gas-phase reaction SiF3(NHiPr) → SiHF3 + HN=CMe2 by PBE0-D3(BJ) (remark: not checked against measurements) -> reaction enthalpy at 298 K 162.6 kJ mol⁻¹, ΔrS(298 K, 1 bar) 160 J/(mol K)
surface reaction CH3CHCHC(CH3)O_ads → CH3CCHC(CH3)O_ads + H_ads on RhAl(110), Al/Rh termination by RPBE//rev-vdW-DF2 (remark: not checked against measurements) -> reaction energy for separately adsorbed reactants and products 0.29 eV